[optB86b-vdW] MgB4 [Pnma, #62], Sr_Mg center, 1 in 8 (remark: doubtful: it includes the strain energy of another functional's geometry): substitutional energy = 0.24 eV
[LDA] Ga7AlN5As3 [P3m1, #156], Pb_Ga center (next to 1 N), 1 in 14 (remark: doubtful: it includes the strain energy of another functional's geometry): substitutional energy = 3.23 eV
[r2SCAN+D3(BJ)-ATM] BSi2P [I-42d, #122], As_P center, 1 in 16: substitutional energy = 0.51 eV
[HSE] Ca4Ag2ZnGa [R-3m, #166], Cd_Ag center, 1 in 8: substitutional energy = -0.22 eV
[HSE] half-Heusler ZrNiGe [F-43m], P substituting for Ge, 1 in 8 (remark: doubtful: it includes the strain energy of another functional's geometry): substitutional energy = -0.25 eV
[PET-OMat-S (machine-learned potential)] TaSi2 [P3212], K substituting for Ta, 1 in 9: substitutional energy = 6.71 eV
[HSE] LaNiBi [P63/mmc, #194], Cd_Bi center, 1 in 12 (remark: doubtful: it includes the strain energy of another functional's geometry): substitutional energy = 2.22 eV
[HSE06+D3(BJ)] HfTaS2Se2 [C2/m], Br substituting for S, 1 in 12: substitutional energy = -0.30 eV
[optB88-vdW] Ba5Nb4O15 [P-3m1], Pd substituting for Nb (3-fold site), 1 in 4 (remark: doubtful: it includes the strain energy of another functional's geometry): substitutional energy = 10.24 eV
[r2SCAN+rVV10] Ba4Pd3 [I-43d, #220], Au_Pd center, 1 in 12: substitutional energy = -0.36 eV
[WC] Sr2FeNiO6 [Fm-3m], Cu substituting for Fe, 1 in 4 (remark: doubtful: it includes the strain energy of another functional's geometry): substitutional energy = 3.78 eV
[r2SCAN-L] pyrite-type PdN2 [Pa-3, #205], Sc_Pd center, 1 in 8 (remark: doubtful): substitutional energy = -3.25 eV